Computed values

We ran TPSS on trigonal Ag3Al3Cu4 in P3m1 and found that its DOS within ~0.4 eV of E_F is 0.244 states/eV per atom.
When a substitutional Sb impurity at the Sn site (Sb_Sn) in trigonal ordered Sn0.25Ge0.75 in P3m1 (11.1% Sb) is calculated with PBE (remark: doubtful), the DOS within ~0.4 eV of E_F is 0.164 states/eV per atom.
When a substitutional Cd impurity at the Ga site (Cd_Ga) in cubic GaPt in P2_13 (1 in 16) is calculated with r2SCAN (remark: doubtful), the DOS within ~0.4 eV of E_F is 0.265 states/eV per atom.
We ran PBEsol on a substitutional Bi impurity at the Sb site (Bi_Sb) in aurostibite (AuSb2) (1 in 16) and found that its DOS within ~0.4 eV of E_F is 0.408 states/eV per atom.